r2SCAN+rVV10 with HSE06 band edges run on Im-3m K(100) on P4/nmm SmSF(001) (remark: this method failed a lab check: a barrier's change between two metals on one substrate; 4f levels left out) finished: ΦBn = -0.543 eV, ΦBp = 2.58 eV
r2SCAN+rVV10 with HSE06 band edges run on MoO2(101) (P42/mnm) on top of ZnSe(110) (F-43m) (remark: this method failed a lab check: a barrier's change between two metals on one substrate) finished: ΦBn = 0.533 eV, ΦBp = 1.81 eV
r2SCAN+rVV10 with HSE06 band edges run on Cu3Sn(100) (Pmmn) on top of ScAlN2(010) (Pmc21) [wurtzite (10-10)] (remark: this method failed a lab check: a barrier's change between two metals on one substrate) finished: ΦBn = 2.04 eV, ΦBp = 2.16 eV
r2SCAN+rVV10 with HSE06 band edges run on WN(10-10) (P-6m2) on top of NaInSe2(10-14) (R-3m) (remark: this method failed a lab check: a barrier's change between two metals on one substrate) finished: ΦBn = 0.725 eV, ΦBp = 1.06 eV
r2SCAN+rVV10 with HSE06 band edges run on HfRu(100) (Pm-3m) on top of CaTa4O11(10-12) (P6322) (remark: this method failed a lab check: a barrier's change between two metals on one substrate) finished: ΦBn = 0.444 eV, ΦBp = 4.51 eV
r2SCAN+rVV10 with HSE06 band edges run on TiN(100) (Fm-3m) on top of Na3AgO2(110) (Ibam) (remark: this method failed a lab check: a barrier's change between two metals on one substrate) finished: ΦBn = 0.248 eV, ΦBp = 2.05 eV
r2SCAN+rVV10 with HSE06 band edges run on Co(111) (Fm-3m) on top of InSb(110) (F-43m) (remark: this method failed a lab check: a barrier's change between two metals on one substrate) finished: ΦBn = -0.315 eV, ΦBp = 0.404 eV
r2SCAN+rVV10 with HSE06 band edges run on monolayer InSe on Ti3C2Cl2 (remark: this method failed a lab check: a barrier's change between two contacts, against spectra) finished: ΦBn = 0.548 eV, ΦBp = 1.86 eV
r2SCAN+rVV10 with HSE06 band edges run on Mo3Te4(10-11) (R-3) on top of ScAlN2(010) (Pmc21) [wurtzite (10-10)] (remark: this method failed a lab check: a barrier's change between two metals on one substrate) finished: ΦBn = 2.80 eV, ΦBp = 1.41 eV
r2SCAN+rVV10 with HSE06 band edges run on SiTe2(01-11) (P-3m1) on top of AlGaN2(100) (Pmc21) [wurtzite (11-20)] (remark: this method failed a lab check: a barrier's change between two metals on one substrate) finished: ΦBn = 1.98 eV, ΦBp = 2.41 eV
r2SCAN+rVV10 with HSE06 band edges run on TiAl(110) (P4/mmm) on top of LaAlO3(110) (Pm-3m) (remark: this method failed a lab check: a barrier's change between two metals on one substrate) finished: ΦBn = 0.951 eV, ΦBp = 3.92 eV
r2SCAN+rVV10 with HSE06 band edges run on Ag(111) (Fm-3m) on top of MgTe(10-10) (P63mc) (remark: this method failed a lab check: a barrier's change between two metals on one substrate) finished: ΦBn = 1.51 eV, ΦBp = 1.60 eV
r2SCAN+rVV10 with HSE06 band edges run on VRh3(100) (Pm-3m) on top of SiGe(110) (F-43m), fit 2 (remark: this method failed a lab check: a barrier's change between two metals on one substrate) finished: ΦBn = 0.772 eV, ΦBp = 0.236 eV
r2SCAN+rVV10 with HSE06 band edges run on TaNi3(100) (Pmmn) on top of BN(0001) (P63/mmc), fit 2 (remark: this method failed a lab check: a barrier's change between two metals on one substrate) finished: ΦBn = 2.33 eV, ΦBp = 3.19 eV
r2SCAN with HSE06 band edges run on NiSi2 on Si(110) (remark: this method failed a lab check: a barrier's change on adding atoms) finished: ΦBn = 0.450 eV, ΦBp = 0.669 eV [observed: NiSi2 on Si: Schottky barrier for electrons = 0.65 eV (film, (111) face, n-type, epitaxial type A interface), Schottky barrier for holes = 0.47 eV (single crystal, film, (111) face, p-type, type A epitaxial interface, 7-fold coordinated)]
r2SCAN+rVV10 with HSE06 band edges run on W(100) (Pm-3n) on top of SrTe(100) (Fm-3m) (remark: this method failed a lab check: a barrier's change between two metals on one substrate) finished: ΦBn = 0.498 eV, ΦBp = 1.70 eV
r2SCAN+rVV10 with HSE06 band edges run on Al(110) (Fm-3m) on top of Cu3AsS4(010) (Pmn21) (remark: this method failed a lab check: a barrier's change between two metals on one substrate) finished: ΦBn = 0.484 eV, ΦBp = 0.485 eV
r2SCAN+rVV10 with HSE06 band edges run on Na(100) (Im-3m) on top of PtO2(110) (Pnnm) (remark: this method failed a lab check: a barrier's change between two metals on one substrate) finished: ΦBn = 1.04 eV, ΦBp = 1.07 eV
r2SCAN+rVV10 with HSE06 band edges run on ScB12(100) (Fm-3m) on top of BiGaO3(001) (Pcca) (remark: this method failed a lab check: a barrier's change between two metals on one substrate) finished: ΦBn = 1.16 eV, ΦBp = 1.78 eV
r2SCAN+rVV10 with HSE06 band edges run on C2/m Pt3Si(11-1) on P4mm BaTiO3(100), fit 2 (remark: this method failed a lab check: a barrier's change between two metals on one substrate) finished: ΦBn = 0.342 eV, ΦBp = 2.94 eV
r2SCAN+rVV10 with HSE06 band edges run on Re(0001) in contact with MgF2(110) (rutile structure) finished: ΦBn = 3.08 eV
r2SCAN with HSE06 band edges run on Sc5Si3 on a Ge(111) substrate finished: ΦBn = 0.321 eV, ΦBp = 0.332 eV
r2SCAN+rVV10 with HSE06 band edges run on ML WS2 contacted by Fe(100) (remark: this method failed a lab check: a barrier's change between two contacts, against spectra) finished: ΦBn = 0.500 eV, ΦBp = 1.57 eV
r2SCAN with HSE06 band edges run on Zr5Si3 on a ZnTe(001) substrate (remark: this method failed a lab check: a barrier's change between two contacts on one III–V crystal; this method failed a lab check: a barrier's change between two nitrides or other such compounds on Si or Ge) finished: ΦBn = 1.24 eV, ΦBp = 0.721 eV